Simulation summary

compound; space group; system; method; remark; highest-frequency Γ mode without LO–TO splitting [cm-1]
ScHf2N; Cmmm, No. 65; -; PBEsol; without LO-TO splitting; 608
Ru3Pt2Ni; P4/mmm, No. 123; -0.75% (100) biaxial strain; HSE06; without LO-TO splitting; 272
Ca2RhLiN; P4/mmm, No. 123; -; PET-OMat-S (machine-learned potential); without LO-TO splitting; 681
ordered Hg0.5Zn0.5Se0.5Te0.5; R3m, No. 160; -; vdW-DF-C09; without LO-TO splitting; 177
In3AuBi4; I-42m, No. 121; in the unit cell of In3AuSb4; r2SCAN; without LO-TO splitting; 167
Ni2CuPb; I4/mmm, No. 139; -; vdW-DF3-opt2; without LO-TO splitting; 211
TiNb2Si2C5; P3m1; on the lattice of ZrNb2Si2C5; r2SCAN; without LO-TO splitting; 737
TaWSe3S; Pm; -; r2SCAN+D3(BJ); without LO-TO splitting; 367
Ag2CdThTe4; P2/m, No. 10; -; r2SCAN; without LO-TO splitting; 141
TaAu; P4/nmm, No. 129; +2.4% [100] uniaxial strain; HSE06; without LO-TO splitting; 183
ordered Ba3Si0.5Ge0.5O; Imm2, No. 44; at 2 GPa; r2SCAN; without LO-TO splitting; 329
CsKScBiS4; P2/m, No. 10; -; r2SCAN+D3(BJ); without LO-TO splitting; 286